Computed values

We ran PBEsol on Ni3PdCu8Si4 in No. 71 and found that its electronic density of states near the Fermi level (within about 0.4 eV) is 0.350 states/eV per atom and its mixing energy relative to NiCu2Si and PdCu2Si in the I4/mmm structure is 4.996 meV per atom.

When MnB in I41/amd is calculated with PBEsol, the electronic density of states near the Fermi level (within about 0.4 eV) is 0.745 states/eV per atom, the degree of spin polarisation around EF is 25.84 % and the largest single-site spin moment (m_max) is 1.546 μ_B.

We ran r2SCAN on a neutral native Ag interstitial in Y3AgIn3Ge2 in No. 157 (27-atom simulation cell) and found that its electronic density of states near the Fermi level (within about 0.4 eV) is 0.420 states/eV per atom.

When ZrMn4In in No. 216 is calculated with HSE12, the electronic density of states near the Fermi level (within about 0.4 eV) is 0.323 states/eV per atom, the degree of spin polarisation around EF is -22.02 % and the largest single-site spin moment (m_max) is 4.140 μ_B.

When a neutral Nb vacancy defect (site 2 of 2) in ZrNb5N6 in No. 155 (48-atom simulation cell) is calculated with r²SCAN+D3(BJ)-ATM+SOC, the electronic density of states near the Fermi level (within about 0.4 eV) is 0.272 states/eV per atom.

When F substituting for O in Ba2SrRuO6 in R-3 (1 in 18) is calculated with PBEsol (remark: not the ground state), the electronic density of states near the Fermi level (within about 0.4 eV) is 0.364 states/eV per atom, the degree of spin polarisation around EF is 80.16 %, the M_tot per cell is 6.998 μ_B and the largest single-site spin moment (m_max) is 1.271 μ_B.

We ran r2SCAN on Zn substituting for Ga in NbRhCoGa in F-43m (1 in 8) and found that its electronic density of states near the Fermi level (within about 0.4 eV) is 0.285 states/eV per atom, its degree of spin polarisation around EF is 87.41 %, its M_tot per cell is 15 μ_B and its largest single-site spin moment (m_max) is 1.621 μ_B.

We ran r²SCAN+rVV10 on Ir-site Ti in rutile-type IrO2 (on 1 of 8 sublattice sites) and found that its electronic density of states near the Fermi level (within about 0.4 eV) is 0.420 states/eV per atom.

We ran PBEsol on Ta-site Mo in TaNb4 in No. 87 (on 1 of 5 sublattice sites) and found that its electronic density of states near the Fermi level (within about 0.4 eV) is 1.342 states/eV per atom.

We ran TM on Y2NiN2 in I4/mmm and found that its electronic density of states near the Fermi level (within about 0.4 eV) is 0.325 states/eV per atom.

When Ti-site Zr in Ta3TiC4 in No. 139 (on 1 of 4 sublattice sites) is calculated with r2SCAN, the electronic density of states near the Fermi level (within about 0.4 eV) is 0.298 states/eV per atom.

We ran EV93 on Au-site Pt (site 1 of 3) in Sr2Au4ZnAl3 in No. 21 (on 1 of 12 sublattice sites) and found that its electronic density of states near the Fermi level (within about 0.4 eV) is 0.473 states/eV per atom.

When a neutral W-on-Mo antisite (site 2 of 2) in TaWMo2S8 in Pm (24-atom cell) is calculated with optB88-vdW, the electronic density of states near the Fermi level (within about 0.4 eV) is 0.238 states/eV per atom.

We ran r2SCAN on a neutral Pt vacancy defect (site 2 of 4) in Mg2Pt9Ga in No. 123 (24-atom simulation cell) and found that its electronic density of states near the Fermi level (within about 0.4 eV) is 0.656 states/eV per atom.

We ran PBEsol on Ni-site Pd in WCo2Ni in No. 123 (on 1 of 8 sublattice sites) (remark: doubtful: the average over energy may be far from the value at the Fermi level itself, and can even change the other way) and found that its electronic density of states near the Fermi level (within about 0.4 eV) is 0.847 states/eV per atom.

When Au substituting for Ru (next to 4 Al, 1 Pt, 5 Ru and 4 Ti) in TiRu2Pt2Al3 in P4mm (1 in 8) is calculated with r²SCAN+SOC, the electronic density of states near the Fermi level (within about 0.4 eV) is 0.372 states/eV per atom.